Calculated properties

When HgTl2PbBr4 (mercury thallium lead bromide) in C2/m, No. 12 (biaxially strained by -1.5% in the (010) plane) is calculated with SCAN0, the calculated band gap is 3.4 eV. When Mg3ZnTe4 (magnesium zinc telluride) in P-43m, No. 215 (biaxially strained by +3% in the (111) plane) is calculated with PET-OMAD-S (machine-learned potential), the volume is 33 Å³ per atom. We ran r2SCAN+D3(BJ) on MgIn2Se3S in P1 (remark: doubtful: it includes the strain energy of another functional's geometry) and found that its energy of mixing from MgIn2Se4 and MgIn2S4 in the I-4 structure is 1.935 meV/atom. When the Nb-V-Ir compound NbV5Ir2 in P-4m2, No. 115 is calculated with r²SCAN, the volume is 14 Å³ per atom. When Fe3Al in Fm-3m is calculated with LDA (remark: doubtful: the run may have ended in a false, metastable or unconverged electronic or spin state), the volume is 11 Å³ per atom. We ran HSE12 on ScGa2Al2N5 (scandium gallium aluminum nitride) in R3m, No. 160 and found that its volume is 11 Å³ per atom. We ran HSE on CoPd3 in Pm-3m and found that its calculated band gap is 0.0 eV. When KBrF2 in P63/mmc, No. 194 is calculated with HSE, the electron effective mass is 0.93 electron masses.